First-principles data

Compound  Space group  Functional  Modulus of rigidity (G) [GPa]  Young's modulus of elasticity [GPa]
ordered Mg₀.₅Cd₀.₅GeP₂  I4̄  r2SCAN+rVV10  37  94
MgCoNi  Amm2  DFT (r2SCAN)  61  159
Ti₂TcOs  Fm3̄m  DFT (r2SCAN)  105  274
CoIr7  Fm-3m  DFT (r2SCAN)  215  534
Cu₂AlSe₃  Cc  r2SCAN+rVV10  23  63
Na₃MoO₄  Pmn2₁  r2SCAN+U+rVV10  18  48
VW₂MnB₄  Pmm2  DFT (r2SCAN)  215  521
CsCl-type ScIr  -  DFT (r2SCAN)  84  218
Mg₃PdCu  Cmcm  r2SCAN+rVV10  35  90
C₃O₆N₈  P2₁2₁2  r2SCAN+rVV10  7  19
Hf₆NiSb₂  P6̄2m  DFT (r2SCAN)  78  196
Ta₄Fe₄Si₇  I4/mmm  r2SCAN+rVV10  135  334
Sc₄Ge₃  I4̄3d  DFT (r2SCAN)  55  137
Ti3Ta2C4  C2/m  DFT (r2SCAN)  165  400
Ba₃Cu₂O₅  Immm  DFT (r2SCAN)  47  120
MnP-type MoAs  -  DFT (r2SCAN)  87  224